{"formula": "[Hf(C₆H₅O₃)(OH)(H₂O)₄]²⁺ dissolved in water", "case": "pentagonal bipyramidal, singlet, ligand bound by 1 carbonyl O and 1 phenolic O; ligand, in any protonation state: maltolate", "xc": "ωB97M-V/SMD//B3LYP-D4 with no outer waters", "IAO-derived charge on the hafnium atom [e]": 1.75, "intrinsic atomic orbital charge on the maltolate ligand [e]": -0.28, "average net charge per water ligand from IAO population analysis [e]": 0.22, "IAO charge on the hydroxide ligand [e]": -0.35, "max q_IAO(H) [e]": 0.450}
{"formula": "[Hf(C₇H₃NO₄)(OH)₂(H₂O)₂](aq)", "case": "pentagonal bipyramidal, singlet, ligand bound by 2 carboxyl O and 1 ring N; ligand, in any protonation state: dipicolinate", "xc": "ωB97M-V/SMD//B3LYP-D4 with no outer waters", "IAO-derived charge on the hafnium atom [e]": 1.70, "intrinsic atomic orbital charge on the dipicolinate ligand [e]": -1.16, "mean IAO partial charge on the OH ligands [e]": -0.47, "average net charge per water ligand from IAO population analysis [e]": 0.20, "max q_IAO(H) [e]": 0.447}